ZrCuSiAs-type LaZnAsO in P4/nmm
functional: r2SCAN
bulk modulus: 75 GPa

Sc4GeSe3 in I4/mmm
functional: r2SCAN
ratio of the second-greatest to the greatest of the three principal plasma energies: 1
share of sunlight that a flat surface absorbs: 57 %
transmittance of daylight through a film 200 nm thick: 0.00 %
plasmonic quality −ε1/ε2 at 555 nm: 0.00
reflectance at 555 nm: 35 %
contrast of the reflectance between polarisations at 555 nm: 2 points

CaRhAs2 in Pnma
functional: r2SCAN
shear modulus: 43 GPa
Young's modulus: 107 GPa

Zr6Mn7 in C2/m, (11-1) surface
functional: r²SCAN+rVV10
work function: 3.9 eV